Simulation summary

r²SCAN predicts that orthorhombic Ca3Pd2AsP2 (Cmcm, #63) has a magnetic moment per atom of 0.00 μB per atom. r²SCAN gives hexagonal Hf2NbB6 (P6/mmm, #191) a magnetic moment per atom of 0.00 μB per atom. r²SCAN gives monoclinic Al2Se2S (Cc, #9) a magnetic moment per atom of 0.00 μB per atom. r2SCAN+U gives triclinic Li6Mn9O20 (P-1, #2) a magnetic moment per atom of 0.43 μB per atom. r2SCAN+U predicts that A-site-ordered perovskite YCu3Cr4O12 has a magnetic moment per atom of 0.00 μB per atom. r²SCAN predicts that tetragonal MgIn2SnAs4 (I-42m, #121) has a magnetic moment per atom of 0.00 μB per atom. r²SCAN gives monoclinic AgSbTe (C2/m, #12) a magnetic moment per atom of 0.00 μB per atom. r2SCAN+rVV10 predicts that triclinic Ag2CdSnSe3S (P1, #1) has a magnetic moment per atom of 0.00 μB per atom.